a-Si$_{26.9}$B$_{12.2}$Al$_{2.9}$O$_{20.9}$N$_{37.1}$ | r²SCAN+rVV10 (remark: a learned potential made the glass) | harmonic c$_V$ at 500 K: 1.03 kJ/(kg K) | harmonic c$_V$ at 600 K: 1.11 kJ/(kg K)
a-Zr-Ba-Ti-O (cation ratio Zr:Ba:Ti = 57:33:10) | r²SCAN+rVV10 (remark: a learned potential made the glass) | harmonic c$_V$ at 100 K: 0.187 kJ/(kg K) | harmonic c$_V$ at 150 K: 0.270 kJ/(kg K) | harmonic c$_V$ at 200 K: 0.332 kJ/(kg K) | harmonic c$_V$ at 250 K: 0.376 kJ/(kg K) | harmonic c$_V$ at room temperature: 0.408 kJ/(kg K) | harmonic c$_V$ at 400 K: 0.448 kJ/(kg K)